Computed values

compound	case	method	remark	result
methylated amorphous SiO2 with 2.8 Si-CH3/nm² and 1.4 OH/nm² (model of SiOCH)	reaction C2H3O2* + H2O → AcOH + OH* at a full inhibitor layer of acetic acid (bound by AcOH + OH* → C2H3O2* + H2O; 0.7 per nm²), 1.45 nm² cell, gas at 10 Pa	transition-state theory on rev-vdW-DF2//r2SCAN+rVV10	r2SCAN+rVV10 missed its lab check on layers' densities and losses; one patch of a glass that a learned potential made; the slab may have a lower form	Arrhenius activation energy of the reaction from the adsorbed state (250 °C) 0.39 eV; log10 of the rate constant of the reaction from the adsorbed state in s⁻¹ (250 °C) 6.5; log10 of the reverse rate constant in s⁻¹ (250 °C) 7.8; log10 of the reaction probability per collision (250 °C) -5.2
bare TiSi2(001) in the C54 phase	reaction Ru(dmbd)(CO)3 → C9H9O3Ru* + H* (by C-H scission; Ru(dmbd)(CO)3 = tricarbonyl(2,3-dimethylbutadiene)ruthenium), 1.57 nm² cell, gas at 10 Pa	transition-state theory on r2SCAN+rVV10	this method missed its lab check on sticking probabilities; other bonds change too; the slab has a lower form	Arrhenius activation energy of the reaction from the adsorbed state (250 °C) 1.04 eV; log10 of the prefactor of the reaction from the adsorbed state in s⁻¹ (250 °C) 11.5; log10 of the rate constant of the reaction from the adsorbed state in s⁻¹ (250 °C) 1.5; log10 of the reverse rate constant in s⁻¹ (250 °C) 9.3; log10 of the reaction probability per collision (250 °C) 0.0
amorphous Al2O3 with 7.2 OH per nm²	reaction O-H* + MoCl5 → O-MoCl4* + HCl at a full inhibitor layer of pyrrole (bound by pyrrole + OH* → C4H4N* + H2O; 2.7 per nm²), less one molecule per cell,, 1.11 nm² cell, gas at 10 Pa	transition-state theory on optB88-vdW//r2SCAN+rVV10	not checked against measurements; an unconfirmed saddle; one patch of a glass that a learned potential made; the slab has a lower form; with estimated vibrations	Arrhenius activation energy of the reaction from the adsorbed state (400 °C) 0.89 eV; log10 of the rate constant of the reaction from the adsorbed state in s⁻¹ (400 °C) 6.6; log10 of the reverse rate constant in s⁻¹ (400 °C) 10.4; log10 of the reaction probability per collision (400 °C) 0.0
bare Mo(110)	reaction SiMe2(C2H4CF3)(NMe2) → C7H15F3NSi* + H* (by C-H scission; SiMe2(C2H4CF3)(NMe2) = (dimethylamino)dimethyl(3,3,3-trifluoropropyl)silane), 1.12 nm² cell, gas at 10 Pa	transition-state theory on optB88-vdW//r2SCAN+rVV10	r2SCAN+rVV10 missed its lab check on sticking probabilities	Arrhenius activation energy of the reaction from the adsorbed state (250 °C) 0.38 eV; log10 of the rate constant of the reaction from the adsorbed state in s⁻¹ (250 °C) 8.8; log10 of the reverse rate constant in s⁻¹ (250 °C) 2.4; log10 of the reaction probability per collision (250 °C) 0.0